Q: What does QSGW with the vertex give for ordered AgInSe₀.₅S₁.₅ (C2)?
A: The bandgap Eg (QSGW + vertex) is 1.68 eV and the smallest direct gap in vertex-corrected quasiparticle self-consistent GW is 1.68 eV.

Task: estimate the QSGW with the vertex result for KLiTiF₆ (P312).
Answer: bandgap Eg (QSGW + vertex) 11.05 eV and smallest direct gap in vertex-corrected quasiparticle self-consistent GW 11.05 eV

Task: estimate the QSGW with the vertex result for tetragonal barium tungstate.
Answer: bandgap Eg (QSGW + vertex) 8.08 eV and smallest direct gap in vertex-corrected quasiparticle self-consistent GW 8.15 eV

Task: estimate the QSGW with the vertex result for cadmium diarsenide (I4₁22).
Answer: bandgap Eg (QSGW + vertex) 0.90 eV and smallest direct gap in vertex-corrected quasiparticle self-consistent GW 1.43 eV
Experiment gives it a band gap of 1.0 eV (tetragonal).